compound; symmetry; system; theory; remark; result
In-Ga-Zn oxide (amorphous, 2:3:1 metal atomic ratio); -; In atom (bonded to 4 O at 2.06 to 2.14 Å), quenched structure 7, no defects; LAK on r2SCAN geometries; "such values missed their lab check, which had only other elements; a learned potential made the glass"; quadrupole coupling C_Q of ¹¹⁵In -170 MHz
Si0.5Ge0.5(100)-(2×1), with one H on each dimer atom; -; "band of the C-H stretch of CH2 bonded to C and N (mixed with the symmetric C-H stretch of CH3 bonded to N; the lower in wavenumber of 2 such; 3 modes per cell) at the reacting site after the step Si-H* + Hf(NEtMe)4 → Si-Hf(NEtMe)3* + HNEtMe, 1.2 nm² cell"; PBEsol; "one random arrangement of the alloy; the product may have lower forms"; mean length of the stretching bonds 1.113 Å
zinc-blende GaAs; F-43m; interstitial C, net spin 2 μB at charge 0 and 1 μB at charge -1; HSE06; the spin is unsure; "mass-weighted displacement ΔQ between the charge states (0/-1) 6.18 amu^½ Å; largest displacement of an atom between the charge states (0/-1) 0.61 Å"
wurtzite AlN; -; Ru interstitial, [defect] = 1×10²⁰ cm⁻³, q = +2, ignoring scattering from mobile carriers; PBEsol (partly with r2SCAN force constants) + T-matrix and Boltzmann transport; "the same calculation in r2SCAN missed its lab check on dopants that give free carriers; the defect's scattering is probably a little low"; "lattice thermal conductivity at 300 K (perpendicular to c) 108 W/(m K); lattice thermal conductivity at 300 K (along c) 103 W/(m K)"
In-Ga-Zn oxide (amorphous, 3:2:1 metal atomic ratio); -; "O atom (neighbours Zn at 1.86 Å (which has 4 O), In at 2.07 Å (5 O), In at 2.09 Å (5 O); 1.98 Å from the defect) at an O vacancy (charge +2; the missing O was bonded to 2 In, 1 Ga and 1 Zn; nearest metals In at 2.5 Å, Zn at 2.5 Å, In at 2.6 Å, Ga at 3.1 Å and Ga at 3.1 Å)"; HSE06 on r2SCAN geometries; "such values missed their lab check; a learned potential made the glass"; "quadrupole coupling C_Q of ¹⁷O 5.34 MHz; field-gradient asymmetry η 0.32"
reactant adduct in the vapor-phase protolysis step NiCl₂ + CH₃SH → Ni(CH₃S)Cl + HCl; -; triplet spin state; ωB97X-D3(BJ); -; "Ni-Cl distance (bond that the reaction breaks) 2.13 Å; Ni-Cl Mayer bond order (bond that the reaction breaks) 0.98; H-S distance (bond that the reaction breaks) 1.34 Å; H-S Mayer bond order (bond that the reaction breaks) 0.95; Ni-S distance (bond that the reaction forms) 2.33 Å; Ni-S Mayer bond order (bond that the reaction forms) 0.58"
SiHCl₂ adsorbed on the Co/Si-terminated (100) surface of CoSi precovered with 0.6 iPr-dad per nm²; -; 1.56 nm² cell, iPr-dad: 1,4-diisopropyl-1,4-diazabutadiene; rev-vdW-DF2; this method missed its lab check on clean surfaces; formation energy (against HCl(g), SiH4(g) and H2(g)) -3.25 eV
bare GeO₂(110) in the rutile structure; -; ordered monolayer of the phosphonic acid C18H39O3P (R-PO(OH)2 → RPO3H* + H*, R = octadecyl, H* on a surface anion); r2SCAN+rVV10 on rev-vdW-DF2 geometries; "not checked against measurements; sensitive to the slab's thickness; a small difference, which magnifies errors; at one density or more, protons moved, so the layer isn't quite the equation's product"; reaction energy per added molecule (on going from 2.80 to 3.74 per nm², negative if favourable) -3.2 eV
heavily manganese-doped 3C-SiC (F-43m, doping concentration 1.5×10²¹ cm⁻³, 3.12% Si-site substitution); -; non-SOC calculation, ordered array of neutral impurities, host at its undoped r2SCAN lattice constants; r2SCAN; not checked against measurements; "calculated mean energy of the lowest majority-spin Mn d level in the gap (above the valence band edge) 1.43 eV; calculated bottom of the lowest majority-spin Mn d level in the gap (above the valence band edge) 1.26 eV; calculated top of the lowest majority-spin Mn d level in the gap (above the valence band edge) 1.63 eV; filling of the lowest majority-spin Mn d level in the gap 51 %; share on Mn of the lowest majority-spin Mn d level in the gap 48 %"
orthorhombic NiSi; Pnma; S randomly substituted for Si, 12% of Si sites, equivalent to 6.2 per 100 total lattice sites; r2SCAN on PBEsol geometries; -; "rough share of the projected density of states at the Fermi level (on Ni) 79 %; rough share of the projected density of states at the Fermi level (on Si) 15 %; rough share of the projected density of states at the Fermi level (on S) 6 %"
Ti3SiC2; P63/mmc; interstitial O, most stable site, O takes a site of C and pushes that atom out, O next to 6 Ti, host C displaced off the lattice sites; r2SCAN; -; "Bader charge of O -1.42 e; Bader volume of O 10.5 Å³"
layered hexagonal (held flat) GaN with Ca on 16.7% of the cation sites and Sn on 16.7% of the cation sites; -; stress-free, one quasi-random Ga32Ca8Sn8N48 cell; r2SCAN+rVV10; not checked against measurements; energy relative to the wurtzite phase 316.0 meV per formula unit